First-principles data

[rev-vdW-DF2] Rh(PF3)4 adsorbed on Rh(111) (remark: some starts fell apart, so it may be short-lived): shortest bond from adsorbate Rh to surface Rh = 2.76 Å, nearest surface Rh distance from adsorbate P = 2.27 Å, nearest surface Rh distance from adsorbate F = 2.31 Å, max. Rh-P bond length (adsorbate) = 2.37 Å, max. F-P bond length (adsorbate) = 1.69 Å